Calculated properties

* calcium oxide (CaO), (001) surface plane, 4.8-Å-thick slab: MACE-MPA-0 (machine-learned potential) specific surface energy 0.62 J/m2; vs measured: CaO (Fm-3m): mean surface energy 1.31 J/m² (296 K, total surface energy, heat of solution)
* Zr3CN2 (I4/mmm), (001) surface, 6.9 Å film: r2SCAN meta-GGA (remark: doubtful: it includes the strain energy of another functional's geometry) specific surface energy 1.34 J/m2
* Ge5SiAsP5 (Cm), sheet, 1 layer thick: PBE+D3(BJ) average nearest-neighbor distance 2.340 Å, vertical height h between the lowest and highest atoms 5.009 Å, unit cell dimension a 3.626 Å, lattice parameter b 21.18 Å
* AlGa2Sb3(010) slab (Imm2), 13.0-Å-thick slab: DFT (PBEsol) ionization energy 4.65 eV